Calculated properties

Q: What does r²SCAN+rVV10 give for Cl6CsRb2Tl3 (C2/m)?
A: The formation energy per atom is -1.72 eV per atom.

Q: What does r2SCAN meta-GGA give for O5RhScSr2 (Cmc21)?
A: The formation energy per atom is -2.65 eV per atom.

Q: What does r²SCAN+rVV10 give for C4H8N16O2 (P-1)?
A: The formation energy per atom is 0.14 eV per atom.

Q: What does r2SCAN meta-GGA give for Ni2PtRh3 (C2/m)?
A: The formation energy per atom is -0.01 eV per atom.